Simulation summary

crystal	space group	case	method	remark	maximum local spin moment [Bohr magnetons]
(11-20) trigonal InMnGaF6 surface	No. 149	10.9 Å thick film	DFT (PBEsol)	-	4.333
(100) tetragonal USbSe surface	No. 129	6.1 Å thick film	DFT (PBEsol)	doubtful: differences from other cells or methods may come from unequal k-meshes, smearings or other settings	2.154
trigonal Ga4Al2NP5	No. 156	neutral gallium vacancy defect (site 1 of 4), 36-atom supercell	r2SCAN meta-GGA	-	0.407
Mg3MoO6	R-3	neutral Mg interstitial, 40-atom cell	r2SCAN meta-GGA	doubtful: differences from other cells or methods may come from unequal k-meshes, smearings or other settings	0.559
rhombohedral Ti3Cr2C2N3	No. 166	-	HSE06 hybrid DFT	-	2.492
Rb2ReBr6	Fm-3m	-	TASK	not the ground state	2.811
Rb2PuCl6	P-3m1	(10-10) surface, 6.3 Å film	PBEsol+U	-	3.997
triclinic Sc2ZnVO6	No. 1	-	r2SCAN+rVV10	-	0.790
delafossite AgAlO2	No. 166	molybdenum replacing aluminum, substituted fraction x = 1/7	r2SCAN meta-GGA	doubtful: two programs disagree under PBEsol	2.424
Sr2FeTaO6	Fm-3m	-	SOGGA	not the ground state; doubtful: the moment doesn't fit the electron count, so bands are partly filled on this k-mesh	3.904
Mn3Al9Si	P63/mmc	-	DFT (PBEsol)	doubtful: the moment doesn't fit the electron count, so bands are partly filled on this k-mesh	0.925
(11-20) trigonal BaIrGeO6 surface	No. 149	5.1 Å thick film	HSE06 hybrid DFT	not the ground state	0.357